Computed values

With TASK on r2SCAN geometries, we obtain for SrTiO3 in the cubic Pm-3m structure with 4.17% of the O atoms replaced by Cl (2.1×10²¹ cm⁻³) (neutral dopants in a periodic supercell, undoped r2SCAN lattice parameters, without SOC) (remark: not checked against measurements; forms that distort the whole host were lower) a shift of the valence band edge on doping (aligned at the host's cores) of -0.063 eV, a spectral weight kept by the valence band edge of 96 %, a share of the valence band edge on Cl of 3.2 %, a shift of the conduction band edge on doping (aligned at the host's cores) of 0.072 eV, a spectral weight kept by the conduction band edge of 86 % and a share of the conduction band edge on Cl of 1.0 %.